Computed values

PBE+D3(BJ) run on InGaSSe, nanosheet, bilayer, parallel stacking, Se above a hollow site finished: computed smallest direct gap = 1.305 eV